Simulation summary

r²SCAN+U predicts that CoRh2GeO6 (space group R3) (remark: the magnetic order is undecided) has a magnetic moment of 0.30 μ_B/atom.

hybrid DFT (HSE06) predicts that ν-DyBO3 (space group P-1) (remark: 4f levels left out) has a calculated minimum direct band gap of 7.26 eV.

r²SCAN+U gives γ-lead orthovanadate a D_calc of 7.48 g cm⁻³ and an energy above the lowest-energy combination of other phases of 22 meV/atom.

r²SCAN+U gives Li2MnF4 (space group I4/mmm) a magnetic moment of 0.00 μ_B/atom.

DFT (r2SCAN) predicts that CaFe3O6 (space group C2/m) (remark: the magnetic order is undecided) has a magnetic moment of 0.40 μ_B/atom.

GW (G0W0 from r²SCAN) gives lithium hydrosulfide (space group Ama2) (start: r²SCAN) a calculated band-gap energy of 6.30 eV.

r²SCAN+rVV10 gives Cs2Au2ICl5 (space group Cmmm) a magnetic moment of 0.00 μ_B/atom.

r²SCAN+U gives Rb2MgCrF6 (space group I4/mmm) (remark: the magnetic order is undecided) a largest atom-resolved magnetic moment of 3.13 Bohr magnetons, a magnetisation μ0M of 0.32 T and an energy by which FM order is favored over the best competing order of 0.0 meV per magnetic atom.

hybrid DFT (HSE06) predicts that KBe2H5 (space group P6mm) has a calculated band-gap energy of 4.51 eV.

DFT (r2SCAN) predicts that alpha-molybdenum diboride has a magnetic moment of 0.00 μ_B/atom.

r²SCAN+rVV10 gives LiBaAs (space group P-6m2) a mean atomic volume of 26.8 Å3/atom.

r²SCAN+rVV10 gives RbYTe4 (space group P4/nbm) a mean atomic volume of 35.0 Å3/atom.